Computed values

| Compound | Symmetry | Method | Mean intraband plasma frequency [eV] |
|---|---|---|---|
| BiBa<sub>2</sub>Sb<sub>2</sub> | Immm, orthorhombic | r2SCAN+rVV10, from the Fermi surface | 3.70 |
| Cu<sub>2</sub>Ac<sub>3</sub>Ge<sub>4</sub> | C2/m, monoclinic | r2SCAN, from the Fermi surface | 2.61 |
| Pt<sub>3</sub>MgO<sub>4</sub> | C2/m, monoclinic | r2SCAN, from the Fermi surface | 4.31 |
| Co<sub>2</sub>UPa | P222<sub>1</sub>, orthorhombic | r2SCAN, from the Fermi surface | 2.41 |
| anti-ReO3-type Na<sub>3</sub>N | - | r2SCAN+rVV10, from the Fermi surface | 0.56 |
| ScMgH4 | R-3m | r2SCAN, from the Fermi surface | 3.86 |
| Zr<sub>3</sub>CuTe<sub>6</sub> | P31m, trigonal | r2SCAN, from the Fermi surface | 2.18 |
| La2H5 | I41/amd | r2SCAN+rVV10, from the Fermi surface | 2.33 |
| Fe<sub>8</sub>Zr<sub>3</sub>Mg | P-4m2, tetragonal | r2SCAN, from the Fermi surface | 2.77 |
| Nb<sub>2</sub>CAs MAX phase | P6<sub>3</sub>/mmc, hexagonal | r2SCAN+rVV10, from the Fermi surface | 5.19 |
| RhGa2Al | P42/mnm | r2SCAN, from the Fermi surface | 1.84 |
| PtPrAs | P6<sub>3</sub>/mmc, hexagonal | r2SCAN+rVV10, from the Fermi surface | 2.44 |